{"compound": "hydroxyl-covered anatase TiO2(001) with a terminal OH density of 4.7 × 10¹⁴ cm⁻²", "system": "surface Ti atom (bonded to 5 O and H; 1.7 Å below the adsorbate-free surface's top heavy atom) beside intact adsorbed trisilylamine, surface coverage 0.78 nm⁻²", "method": "PBEsol ΔSCF on r2SCAN+rVV10 geometries", "remark": "its lab check passed, but had no case like this; the real surface's full reconstruction is left out; its calibration, in a metal, may not carry over; less sure for a transition metal in a compound", "core-level Ti 2p3/2 binding energy (from the vacuum level of the adsorbate-free surface, calibrated to one measured line) [eV]": 462.96}
{"compound": "clean TiN(100) surface", "system": "surface Ti atom (bonded to 5 N, and to N of the adsorbate; 0.2 Å above the adsorbate-free surface's top heavy atom) beside the adsorbed product of the step SiH2(NHtBu)2 → SiH2(NHtBu)* + NHtBu*, surface coverage 0.86 nm⁻²", "method": "RPBE ΔSCF on r2SCAN+rVV10 geometries", "remark": "its lab check passed, but had no case like this; the program warned about the relaxation's electronic state; its calibration, in a metal, may not carry over; the product may have lower forms", "core-level Ti 2p3/2 binding energy (from the Fermi level, calibrated to one measured line) [eV]": 455.21}